DFT results

ScBN2 in C2/m, (001) surface, 4.9 Å film; r2SCAN meta-GGA (remark: doubtful: the gap is so narrow that the bands may be crossed or inverted); theoretical E_g: 0.11 eV
MgCdZn2O4 in Pmm2, neutral Zn-site vacancy, supercell size: 32 atoms; GGA-PBEsol (remark: doubtful: the moment doesn't fit the electron count, so bands are partly filled on this k-mesh); theoretical widest gap in the density of states around E_F: 1.002 eV; theoretical occupied-unoccupied gap: 0.000 eV
As14Au2Te19 in P1, pair in the far arrangement; PET-OMat-S (machine-learned potential) (remark: doubtful: it includes the strain energy of another functional's geometry); energy change ΔE on forming the pair from isolated defects: -0.481 eV
Mn4FeGe3 in P-31m, neutral Ge-site vacancy, supercell size: 32 atoms; MS2; N(E) within ~0.4 eV of E_F: 0.495 states/eV per atom; spin polarization around the Fermi energy: -30.52 %; cell spin magnetic moment: 59.15 Bohr magnetons; largest single-site spin moment (m_max): 3.634 Bohr magnetons
AgCdInSe3 (010) in Cm, 6.4 Å thin film; PBEsol+D3(BJ); theoretical lowest direct band-gap energy E_dir: 1.123 eV
NbSe2I2 in C2/m, two-dimensional crystal, layer number N = 1; r2SCAN+D3(BJ); theoretical lowest direct band-gap energy E_dir: 1.427 eV
Hf2NbAl (010) in Cmcm, 14.8 Å thin film; r2SCAN+SOC (remark: doubtful: it includes the strain energy of another functional's geometry); surface energy: 2.20 J/m²
BaSr2IrO6 in C2/m; MACE-MPA-0 (machine-learned potential); heat of formation: -2.12 eV per atom